Compound & Symmetry & System & Functional & Remark & Total spin magnetic moment of the cell [Bohr magnetons] & Largest local magnetic moment (spin contribution) [Bohr magnetons] \\
\hline
Sn$_{2}$GeSiO$_{8}$ & #65 & substitutional bismuth on the tin site, substituted fraction x = 1/4 & LDA & doubtful & 0.201 & 0.060 \\